DFT results

When Sb_In× in CuPt-ordered In₀.₅Ga₀.₅Sb (space group R3m, rhombohedral) (28-atom cell, from the pure elements) is calculated with PBE (remark: doubtful), the formation energy is 1.0 eV. When Ga_Te× (next to 3 In) in ordered In₀.₅Ga₀.₅Te (space group P6̄m2, hexagonal) (32-atom cell, from the pure elements) is calculated with PET-OMat-S+D3(BJ) (machine-learned potential), the formation energy is 2.1 eV.